Computed values

MACE-MPA-0+D3(BJ) (machine-learned potential) run on MgCd2ZnTe4 in Pm, Al substituting for Zn, 1 in 4 finished: ΔE_sub = 0.47 eV